Simulation summary

When Al dopant on the Si sublattice at the C core of the 90° Shockley partial on the basal plane in SiC (carborundum) in P6_3mc (4H polytype, Burgers vector 1/3⟨1-100⟩, line along ⟨11-20⟩, glide plane (0001), core structure: glide set, with the single-period reconstruction, one defect per 12.3 Å of line) is calculated with r2SCAN (remark: this method missed its lab check in Si), the binding energy to the dislocation in charge state -1 (positive = attractive) is 0.48 eV.
When rhenium replacing silicon at the Shockley partial of 30° character in Si (elemental silicon) in Fd-3m (Burgers vector 1/6⟨112⟩, line along ⟨110⟩, glide plane (111), core structure: glide set, with its core atoms paired along the line, one defect per 15.4 Å of line) is calculated with dielectric-dependent r2SCAN hybrid on r2SCAN geometries (remark: the same calculation in r2SCAN missed its lab check), the binding energy to the dislocation in charge state -1 (positive = attractive) is 0.35 eV.
When O interstitial at a perfect basal screw dislocation in AlN (aluminium nitride) in P6_3mc (Burgers vector 1/3⟨11-20⟩, line along ⟨11-20⟩, core structure: shuffle set, in the middle of a six-membered ring, one defect per 12.4 Å of line) is calculated with HSE06 on r2SCAN geometries (remark: the same calculation in r2SCAN missed its lab check in Si; the core shifts or is rebuilt, so it depends on the defects' spacing), the binding energy to the dislocation in charge state 0 (positive = attractive) is 3.99 eV, the binding energy to the dislocation in charge state +1 (positive = attractive) is 3.95 eV and the binding energy to the dislocation in charge state -2 (positive = attractive) is 1.45 eV.
We ran HSE06 on r2SCAN geometries on Ni_Ga at the perfect screw dislocation in GaAs (gallium(III) arsenide) in F-43m (Burgers vector 1/2⟨110⟩, line along ⟨110⟩, core structure: glide set, reconstructed with a double period, one defect per 16.0 Å of line) (remark: the same calculation in r2SCAN missed its lab check in Si) and found that its binding energy to the dislocation (positive = attractive) at a Fermi level 0.17 eV above the VBM is 1.00 eV and its binding energy to the dislocation (positive = attractive) at a Fermi level 1.16 eV above the VBM is 0.61 eV.
When substitutional Y on the Ir site at the 1/2⟨110⟩ edge dislocation in Ir (iridium) in Fm-3m (Burgers vector 1/2⟨110⟩, line along ⟨112⟩, glide plane (111), one defect per 9.4 Å of line) is calculated with r2SCAN on PBEsol geometries (remark: this method missed its lab check in other metals), the E_b to the dislocation, positive if attractive is 4.07 eV.
We ran dielectric-dependent r2SCAN hybrid on r2SCAN geometries on interstitial Ag at the perfect screw dislocation in Ge in Fd-3m (Burgers vector 1/2⟨110⟩, line along ⟨110⟩, core structure: glide set, reconstructed with a double period, one defect per 16.1 Å of line) (remark: the same calculation in r2SCAN missed its lab check in Si; the clean core has a lower form, which was corrected for; an electronic state is unsure) and found that its binding energy to the dislocation in charge state +1 (positive = attractive) is 1.35 eV.
When interstitial Zn at the core of the 30° Shockley partial dislocation with Al core atoms in AlAs (aluminium arsenide) in F-43m (Burgers vector 1/6⟨112⟩, line along ⟨110⟩, glide plane (111), core structure: glide set, with its core atoms paired along the line, one defect per 16.1 Å of line) is calculated with HSE06 on r2SCAN geometries (remark: the same calculation in r2SCAN missed its lab check in Si), the binding energy to the dislocation in charge state 0 (positive = attractive) is 1.06 eV.
We ran HSE06 on r2SCAN geometries on Ga_P substitutional defect at a 90° Shockley partial with In core in InP (indium(III) phosphide) in F-43m (Burgers vector 1/6⟨112⟩, line along ⟨110⟩, glide plane (111), core structure: glide set, with the double-period reconstruction, one defect per 16.7 Å of line) (remark: the same calculation in r2SCAN missed its lab check in Si; includes the potential of a charged line, which depends on the cell) and found that its binding energy to the dislocation (positive = attractive) at a Fermi level 0.82 eV above the VBM is 1.95 eV and its binding energy to the dislocation (positive = attractive) at a Fermi level 1.35 eV above the VBM is 1.05 eV.
When Cd_Al substitutional defect at a 90° Shockley partial with Sb core in AlSb (aluminium antimonide) in F-43m (Burgers vector 1/6⟨112⟩, line along ⟨110⟩, glide plane (111), core structure: glide set, with the double-period reconstruction, one defect per 17.5 Å of line) is calculated with HSE06 on r2SCAN geometries (remark: the same calculation in r2SCAN missed its lab check in Si; includes the potential of a charged line, which depends on the cell), the binding energy to the dislocation (positive = attractive) at a Fermi level 0.31 eV above the VBM is 0.65 eV and the binding energy to the dislocation (positive = attractive) at a Fermi level 1.01 eV above the VBM is 0.65 eV.
We ran dielectric-dependent r2SCAN hybrid on r2SCAN geometries on C_B at the perfect screw dislocation in BN (boron nitride) in F-43m (Burgers vector 1/2⟨110⟩, line along ⟨110⟩, lowest core structure found, one defect per 10.2 Å of line) (remark: the same calculation in r2SCAN missed its lab check in Si) and found that its defect–dislocation binding energy at midgap E_F, q = -1 at the core and q = +1 in the bulk, positive for attraction is 1.19 eV.
When interstitial Li at the Ga core of the Lomer edge dislocation in GaP in F-43m (Burgers vector 1/2⟨110⟩, line along ⟨110⟩, glide plane (001), core structure: 5/7 ring, one defect per 15.4 Å of line) is calculated with r2SCAN (remark: this method missed its lab check in Si; includes the potential of a charged line, which depends on the cell; the crystal between the cell's cores is strongly sheared), the binding energy to the dislocation in charge state +1 (positive = attractive) is 0.85 eV.
We ran HSE06 on r2SCAN geometries on titanium replacing carbon at the Shockley partial of 30° character in C (carbon) in Fd-3m (Burgers vector 1/6⟨112⟩, line along ⟨110⟩, glide plane (111), core structure: glide set, with its core atoms paired along the line, one defect per 10.1 Å of line) (remark: the same calculation in r2SCAN missed its lab check in Si) and found that its binding energy to the dislocation in charge state 0 (positive = attractive) is 3.89 eV and its binding energy to the dislocation in charge state -1 (positive = attractive) is 4.23 eV.